Au₁₂InSi (space group R-3) | HSE06 hybrid DFT (remark: doubtful: it includes the strain energy of another functional's geometry) | mixing energy relative to Au₆Si and Au₆In in the R-3 structure: -20.96 meV/atom